Calculated properties

Q: What does r2SCAN+rVV10 give for TlAgNpSe₃ (Cmcm)?
A: The average Tl Bader charge is 0.61 e, the average Ag Bader charge is 0.18 e, the average Np Bader charge is 1.87 e and the average Se Bader charge is -0.89 e.

Task: estimate the r2SCAN+U result for LaCrSnO6 (P-31c).
Answer: average La Bader charge 2.30 e, average Cr Bader charge 2.23 e, average Sn Bader charge 2.57 e and average O Bader charge -1.18 e